formula	symmetry	method	remark	formation enthalpy [eV/atom]	experimental value
orthorhombic mercury cadmium telluride HgCd2Te3	Pmn21	PBEsol	-	-0.3	-
tetragonal LiAg2SO4F	P-42m	TPSS	-	-1.2	-
cubic lithium vanadium telluride Li3VTe4	P-43m	r2SCAN	-	-0.7	-
trigonal Ir-Ga compound Ir2Ga3	P-3m1	optB88-vdW	-	-0.3	-
rhombohedral ordered CdSe0.8Te0.2	R3m	LDA	-	-0.5	-
tetragonal niobium boride Nb3B2	P4/mbm	r2SCAN	-	-0.7	-
triclinic TlPS2Se2	P1	PET-MAD-S 1.6 (machine-learned potential)	-	-0.3	-
CsAlSeS	Ama2	rev-vdW-DF2	-	-1.3	-
orthorhombic PbHg3S2Te2	Amm2	LAK	doubtful: it includes the strain energy of another functional's geometry	-0.1	-
trigonal WMoSi2C4	P3m1	PET-OMat-S (machine-learned potential)	-	0.2	-
monoclinic Cu2AgC3N3S3	Cm	r2SCAN	-	0.1	-
tetragonal Hf-Ta-Ru compound HfTa2Ru3	P4/mmm	MACE-MPA-0 (machine-learned potential)	-	-0.5	-
SrLa2Zn3	P4/mmm	r2SCAN	-	-0.3	-
tetragonal magnesium lead zinc selenide MgPb2Zn2Se5	I-4m2	optB88-vdW	doubtful: it includes the strain energy of another functional's geometry	-0.6	-
rhombohedral silver gallium telluride AgGaTe2	R-3m	PET-MAD-S 1.6 (machine-learned potential)	-	-0.2	AgGaTe2 (I-42d): formation enthalpy -140.2 kJ/mol, or -0.3633 eV/atom
orthorhombic CdZn3SeTe3	Amm2	r2SCAN+D4	-	-0.6	-
tetragonal Ru-Co-Al compound RuCo3Al4	P4/mmm	mBEEF	-	-0.7	-
wurtzite BeSe	-	PET-MAD-S 1.6+D3(BJ) (machine-learned potential)	-	-0.9	-
Cs2LaBiTe4	P2/m	PET-MAD-S 1.6 (machine-learned potential)	-	-1.3	-
tetragonal Pt-Ag-In compound PtAg2In	I-4m2	AM05	-	-0.2	-
monoclinic MgSiPAs	Cc	MACE-MPA-0+D3(BJ) (machine-learned potential)	-	-0.4	-
trigonal Ta-W-Mo compound Ta4W2Mo3	P-3m1	PBEsol	-	-0.1	-
rhombohedral ordered Mg0.5Zn0.5Se	R-3m	PBEsol	-	-0.8	-
tetragonal Mg-Ti-Sn compound Mg2TiSn	P4/mmm	LDA	-	-0.1	-